First-principles data

HfTa4W5 in P4/mmm, +1.2% shear strain between [100] and [001] by MS-B86bl -> density of states within about 0.2 eV of the Fermi energy 0.885 states/eV per atom
KLiPb2S3 in Cm by PET-MAD-S 1.6 (machine-learned potential) (remark: without LO-TO splitting) -> highest-frequency Γ mode without LO–TO splitting 389 cm-1